With r2SCAN, we obtain for a (010)-oriented orthorhombic BaCaCuF6 surface in Imma (outermost layer a half-occupied layer of F, subsurface Cu and, on the other side, outermost layer a half-occupied layer of F, subsurface BaCaF2) a mean surface energy of 0.31 J/m², an empty surface states below conduction bottom of 0.29 eV and a mean tensile surface stress averaged over directions of -0.7 N/m.
Calculations on Se on As's site next to interstitial H in zinc-blende GaAs in F-43m with HSE06 yield a binding energy (positive if they attract) (Se_As(+1) + H_i(+1) → Se_As–H_i(+2)) of -0.38 eV and a binding energy (positive if they attract) (Se_As(+1) + H_i(-1) → Se_As–H_i(0)) of 0.79 eV.
Calculations on a substitutional carbon impurity at the phosphorus site in tetragonal ZnIn2SnP4 in I-42m with HSE06 yield a transition level above valence band (0/-1) of 0.03 eV and a transition level below conduction band (0/-1) of 1.42 eV.
With HSE06, we obtain for a (010)-oriented orthorhombic LiGaSiO4 surface in Pna2_1 (outermost layer Li (out of LiGa), subsurface O, SiO2, O, Ga (out of LiGa) and LiGa, from the bulk band edges) an electron affinity of 2.38 eV.
Calculations on a substitutional magnesium impurity at the yttrium site in monoclinic YAl3N4 in Cm with HSE06 yield a transition level above valence band (+1/0) of 0.72 eV, a transition level below conduction band (+1/0) of 3.02 eV, a transition level above valence band (0/-1) of 0.98 eV and a transition level below conduction band (0/-1) of 2.76 eV.
With r2SCAN, we obtain for a (110)-oriented monoclinic Ag3BiCd2O6 surface in C2/m (outermost layer O, subsurface Cd and, on the other side, outermost layer Ag, subsurface O) a mean surface energy of 0.88 J/m² and a mean tensile surface stress averaged over directions of 0.2 N/m.
With HSE06, we obtain for a substitutional arsenic impurity at the tellurium site in rhombohedral antimony telluride (6c (0, 0, 0.21)) a transition level above valence band (0/-1) of 0.00 eV and a transition level below conduction band (0/-1) of 0.45 eV.
Calculations on a (001)-oriented orthorhombic VCoP surface in Pnma (outermost layer V, subsurface P) with r2SCAN yield a surface energy of 2.59 J/m2.
With HSE06, we obtain for a (100)-oriented CaFe2O4-type BaLa2O4 surface (outermost layer a half-occupied layer of Ba, subsurface O, from the bulk band edges) an ionization energy of 4.27 eV.
Calculations on Al on Ti's site in Ba2ZrTiO6 in Fm-3m with r²SCAN with HSE06 band edges yield a unpaired electrons (charge +1) of 0.00, a unpaired electrons (charge 0) of 1 and a unpaired electrons (charge -1) of 0.00.
With HSE06, we obtain for a (100)-oriented orthorhombic SrCuV2O7 surface in Pnma (outermost layer Sr, subsurface 2 O, from the bulk band edges) an electron affinity of 2.38 eV.
Calculations on a (001)-oriented orthorhombic LaAsS surface in Pnma (outermost layer LaS, subsurface As) with r2SCAN yield a work function of 4.02 eV.
With r²SCAN with HSE06 band edges, we obtain for a terbium-on-silver antisite in orthorhombic TbErAg2Se4 in Cmm2 (at the chemical potential limit most favorable to the defect) (remark: further charges may be stable) a formation energy with Fermi level at valence band top (charge +2) of 0.28 eV.
Calculations on the neutral molybdenum vacancy in tetragonal La2Mo3O12 (lanthanum(III) molybdate) in P-42_1m (4e (0.21, 0.71, 0.64), Mo-rich environment) with r2SCAN yield a unrelaxed formation energy of 18.30 eV and a change of net moment of 2 μB.
Calculations on a substitutional fluorine impurity at the oxygen site in monoclinic Mg2Pt3O8 in C2/m (4i position, fractional coordinates 0.4, 0, 0.63) with r²SCAN with HSE06 band edges (remark: further charges may be stable) yield an emission width at 300 K (electron capture at charge +1) of 0.53 eV.
Calculations on the (10-10) surface of ErPtSn in P-62m (ending in Er over Pt) with r2SCAN yield a surface energy of 1.40 J/m2.
Calculations on a (001)-oriented tetragonal Pt5ZnAs surface in P4/mmm (outermost layer a half-occupied layer of As, subsurface 2 Pt) with r2SCAN yield an outer atoms move out from slab middle (As) of -0.24 Å.
With r²SCAN+rVV10 with HSE06 band edges, we obtain for a substitutional fluorine impurity at the tellurium site in rhombohedral KLaTe2 in R-3m a transition level above valence band (+1/0) of 2.14 eV and a transition level below conduction band (+1/0) of 0.06 eV.
Calculations on trigonal PbPuTiO6 in P-31c with r2SCAN yield a formation energy of -2.53 eV/atom.
With r²SCAN+rVV10 with HSE06 band edges, we obtain for the lanthanum vacancy in orthorhombic TlLaGeSe4 in Pbca (at the chemical potential limit most favorable to the defect) (remark: further charges may be stable) a formation energy with Fermi level in mid gap of 1.11 eV.
Calculations on a random solid solution of Ge0.75V0.25S in Pnma with r²SCAN+rVV10 (remark: The cell didn't keep the structure that is given, since its atoms moved up to 1.7 Å from their sites and it was strained by 5%, so its values are those of a distorted form) yield a volume of 20.1 Å³/atom.
With r2SCAN, we obtain for the (111) surface of LaCu2O4 in C2/c (ending in Cu over O and, on the other side, ending in O over LaO) a mean surface energy of 1.07 J/m², a filled surface states above valence top of 0.25 eV and a mean tensile surface stress averaged over directions of 1.3 N/m.
With r2SCAN, we obtain for the (11-2) surface of Y5Ge2O12 in C2/m (ending in O over GeO4, O and 5 Y) an outer atoms move out from slab middle (O) of -0.03 Å.
Calculations on a substitutional magnesium impurity at the terbium site in monoclinic Tb3ONSe2 in C2/m (4i position, fractional coordinates 0.19, 0, 0.68) with r²SCAN with HSE06 band edges (remark: further charges may be stable) yield a unpaired electrons outside 4f shells (charge 0) of 1 and a unpaired electrons outside 4f shells (charge -1) of 0.00.
Calculations on a (20-1)-oriented monoclinic Y2SnTe4 surface in C2/m (outermost layer Te, subsurface Y) with r²SCAN+rVV10 yield a tensile surface stress averaged over directions of 0.7 N/m.
Calculations on a (100)-oriented alpha-Sr2GeN2 surface (outermost layer Ge, subsurface N) with r2SCAN yield an outer atoms move out from slab middle (Ge) of -0.20 Å.
With r2SCAN, we obtain for a (010)-oriented α-PbO2-type magnesium fluoride surface (outermost layer 2 F, subsurface Mg, from the bulk band edges) an electron affinity of 1.09 eV.
With r²SCAN+rVV10, we obtain for the (100) surface of SnP2O6 in P21/c (ending in Sn over O) an outer atoms move out from slab middle (Sn) of -0.02 Å.
Calculations on a (001)-oriented tetragonal Ti2Ni2Ir2ZnAl surface in P-4m2 (outermost layer a half-occupied layer of TiZn, subsurface NiIr) with r2SCAN yield an outer atoms move out from slab middle (Ti) of -0.41 Å and an outer atoms move out from slab middle (Zn) of -0.26 Å.
Calculations on the (10-11) surface of Hf6CN2 in P-31m (ending in Hf over N, Hf, Hf and C) with r2SCAN yield an outer atoms move out from slab middle (Hf) of -0.19 Å.
Calculations on H_i migration in monoclinic zirconia (q=+1) with RPA+ on HSE06's orbitals (remark: this method missed its lab check) yield a migration barrier (within the (1 0 0) plane) of 0.52 eV.
With r²SCAN with HSE06 band edges, we obtain for a substitutional iodine impurity at the selenium site in trigonal TlPt2Se3 in P-3m1 (remark: further charges may be stable) a unpaired electrons (charge +1) of 0.00 and a unpaired electrons (charge 0) of 1.